We ran r2SCAN+rVV10 on Fe₁/h-BN monolayer (single adatom) and found that its d_TS(ad–B), shortest, lowest-barrier hop is 2.35 Å, its vertical distance above the clean surface's outermost atom at the saddle of the minimum-barrier hop is 1.91 Å, its Bader charge at the transition state of the lowest-barrier hop is 0.22 e and its abs(m_s) of the adatom from Hirshfeld partitioning, saddle point of the lowest-barrier hop is 3.86 μB.